Simulation summary

At the HISS level, one F atom replacing one O atom in amorphous In-Ga oxide (In:Ga atomic ratio 1:5) (at an O site originally bonded to Ga at 1.85 Å, Ga at 1.90 Å, Ga at 1.91 Å) (remark: a learned potential made the glass; not checked against measurements; one site in one model) shows a Fermi level, counted upwards from the conduction band minimum, at which the ion takes two electrons and parts into a neutral O vacancy and a distant ion (charge +1) of -0.07 eV.